{"formula": "aqueous [Sr(C3H3O4)(H2O)6]⁺", "case": "dodecahedral, singlet, ligand bound by 2 carboxyl O, protonated at carboxyl O; ligand, in any protonation state: malonate", "xc": "ωB97M-V/SMD//B3LYP-D4 with no outer waters", "partial charge on Sr from IAO population analysis [e]": 1.78, "q_IAO(malonate) [e]": -0.93, "IAO charge per coordinated H2O (avg.) [e]": 0.03, "max q_IAO(H) [e]": 0.426}